Q: What does vdW-DF2 give for O2 adsorbed on bare Ag(111) (coverage 0.87 per nm², intact)?
A: The shortest bond length between an O atom of the adsorbate and an Ag atom of the surface is 2.44 Å.